Simulation summary

Calculations on C at the N position (C_N) (site 2 of 4) in TiMo7N8 (space group P3m1) (1 of 16 replaced) with r²SCAN yield an a of 5.758 Å, a unit cell dimension c of 5.589 Å, an average distance from the impurity site to the 6 nearest atoms of 2.150 Å and a per-atom volume change ΔV/V0 of 0.466 %.

Calculations on a neutral Sn-on-S antisite defect (Sn_S) in SnPtSSe3 (space group P3m1) (24-site supercell, all Δμ = 0 relative to the elemental phases) with PBE+D3(BJ) yield a defect formation enthalpy ΔHf of 1.32 eV.

Calculations on Cs2SnBr3I3 (space group Fmm2) with PBE yield an a of 11.61 Å, a cell length b of 11.71 Å and a unit cell dimension c of 11.77 Å.

With PBE, we obtain for an isolated sheet of HfSTe (space group P3m1) (1-layer) an average DOS within approximately ±0.2 eV of the Fermi level of 0.212 states/eV per atom.

With r²SCAN, we obtain for the (010) surface of SnO2 (space group Pbca) (9.7 Å film) (remark: doubtful: it includes the strain energy of another functional's geometry) a surface energy σ of 1.55 J/m^2.

With mBJ, we obtain for As at the Se position (As_Se) in Cd2SSe (space group P3m1) (11.1% As doping, -2.4% biaxial strain in the (0001) plane) a total spin moment ms of the cell of 1 μB and a maximum local spin moment of 0.306 μB.

With PET-MAD-S 1.6+D3(BJ) (machine-learned potential), we obtain for a sheet of SnPt2S2Se4 (space group C2) (2 layers) an energy of cleavage of 0.38 J/m^2.

Calculations on 2H-VS2 with PBE+D3(BJ) yield an a of 3.143 Å, a unit cell dimension c of 11.57 Å, a theoretical density of 3.859 g/cc, an average nearest-neighbor distance of 2.345 Å and an average layer spacing d_avg of 5.786 Å.

With r²SCAN, we obtain for HfZr3N4 (space group Pm-3m) an atomic volume of 11.9 Å³/atom.

With PBE+D3, we obtain for Ba6PbSnO2 (space group P4/mmm) an atomic volume of 33.2 Å³/atom.

With LAK, we obtain for rhombohedral B4C (space group R-3m) a calculated widest gap in the density of states around EF of 1.948 eV and a calculated energy gap between occupied and unoccupied states of 1.948 eV. When it is measured, the band gap is 2.09 eV (optical measurements).

With r²SCAN, we obtain for N substituting for P in In4SbP3 (space group P-43m) (1 in 12) a substitution energy of 1.53 eV.